DFT results

## gallium(III) iodate (Ga(IO3)3) [P63, hexagonal]
a search for surface states (r²SCAN) results
calculated semilocal surface band gap: 3.35 eV

## Ba2Ge2Te5 [Pna21, orthorhombic]
a search for surface states (r²SCAN+rVV10) results
remark: may differ on a face or cut of like energy
calculated semilocal surface band gap: 0.74 eV

## ordered Sc0.5Ga0.5N [Pmc21, orthorhombic]
a search for surface states (r²SCAN) results
remark: may differ on a face or cut of like energy
calculated semilocal surface band gap: 2.36 eV

## Zn2AlPN4 [I-4, tetragonal]
a search for surface states (r²SCAN) results
calculated semilocal surface band gap: 1.66 eV

## PbS2 [I4/mcm]
a search for surface states (r²SCAN+rVV10) results
remark: a narrow gap among heavy atoms, without spin-orbit coupling
calculated semilocal surface band gap: 0.18 eV

## LaSnO [P4/nmm]
a search for surface states (r²SCAN, from the crystal's gap and with no slab) results
remark: with no slab calculated
calculated semilocal surface band gap: 0.00 eV

## ZnTiN2 [Pna21]
a search for surface states (r²SCAN+rVV10) results
remark: may differ on a face or cut of like energy
calculated semilocal surface band gap: 1.68 eV

## CaGa2Sb2O7 [R32, rhombohedral]
a search for surface states (r²SCAN) results
calculated semilocal surface band gap: 3.56 eV

## Cu3In2GaSe6 [C2, monoclinic]
a search for surface states (r²SCAN) results
remark: may differ on a face or cut of like energy
calculated semilocal surface band gap: 0.22 eV

## Tl2HgSnTe4 [I-42m, tetragonal]
a search for surface states (r²SCAN) results
remark: may differ on a face or cut of like energy; a narrow gap among heavy atoms, without spin-orbit coupling
calculated semilocal surface band gap: 0.52 eV

## stannite CuZn2GaSe4
a search for surface states (r²SCAN) results
remark: may differ on a face or cut of like energy
calculated semilocal surface band gap: 1.04 eV

## orthorhombic CaHfO3 [Pnma]
a search for surface states (r²SCAN) results
remark: may differ on a face or cut of like energy
calculated semilocal surface band gap: 3.46 eV